With r2SCAN, we obtain for Zr at the Σ13 (320)[001] symmetric tilt grain boundary in fcc Cu (optimal segregation site, A = 0.69 nm² per solute atom) a closest Zr-Cu separation at the solute atom of 2.73 Å, a Bader charge of the Zr solute of 1.61 e and a Zr solute Voronoi volume of 14.9 Å3.